DFT results

crystal & space group & case & functional & remark & result \\
\hline
monoclinic Cd2HgS3 & Cm & Cu-for-Cd substitution (site 4 of 4), sublattice concentration 1/12 & r2SCAN meta-GGA & doubtful: the moment doesn't fit the electron count, so bands are partly filled on this k-mesh & net spin magnetic moment per cell 0.750 μB; maximum spin magnetic moment on a single atom 0.275 μB \\
monoclinic CaV2O5 & P2_1/m & Br-for-O substitution (next to 3 V), sublattice concentration 1/20 & r2SCAN meta-GGA & - & net spin magnetic moment per cell 1 μB; maximum spin magnetic moment on a single atom 1.142 μB \\
cubic ordered CsCl0.75Br0.25 & Pm-3m & S-for-Br substitution, sublattice concentration 1/4 & DFT (PBEsol) & - & net spin magnetic moment per cell 1 μB; maximum spin magnetic moment on a single atom 0.829 μB \\
tetragonal nickel dicyanamide & P4_2/mnm & Ga-for-C substitution, sublattice concentration 1/16 & DFT (PBEsol) & - & net spin magnetic moment per cell 7 μB; maximum spin magnetic moment on a single atom 1.553 μB \\
orthorhombic K2AgSb & Cmcm & Se-for-Sb substitution, x_Se = 12.5% & r²SCAN50 & doubtful & net spin magnetic moment per cell 1 μB \\
tetragonal FePt3 & P4/mmm & Ni-for-Pt substitution (site 2 of 2), sublattice concentration 1/24 & DFT (PBEsol) & doubtful & net spin magnetic moment per cell 0.341 μB \\
chalcopyrite ZnSiP2 & I-42d & Ru substituting for Zn, 10% Ru & r²SCAN+rVV10 & - & net spin magnetic moment per cell 2 μB; maximum spin magnetic moment on a single atom 0.797 μB \\
monoclinic Na2CoSnO4 & P2/m & Cl-for-O substitution (3-fold site), sublattice concentration 1/16 & r2SCAN meta-GGA & - & net spin magnetic moment per cell 11.06 μB; maximum spin magnetic moment on a single atom 2.574 μB \\
calcium metagermanate wollastonite & P-1 & Cu-for-Ge substitution (site 2 of 3), sublattice concentration 1/6 & DFT (PBEsol) & - & net spin magnetic moment per cell 3 μB; maximum spin magnetic moment on a single atom 1.000 μB \\
cubic CsKSiH6 & F-43m & In-for-Si substitution, sublattice concentration 1/8 & DFT (PBEsol) & - & net spin magnetic moment per cell 1 μB; maximum spin magnetic moment on a single atom 0.102 μB \\
Al5P3AsSb & R3m & O substituting for P (site 2 of 3), 1 in 12 & r2SCAN meta-GGA & doubtful & net spin magnetic moment per cell 0.996 μB \\
β-yttrium disilicate & C2/m & Sn-for-Y substitution, sublattice concentration 1/6 & r2SCAN meta-GGA & - & net spin magnetic moment per cell 1 μB; maximum spin magnetic moment on a single atom 0.248 μB \\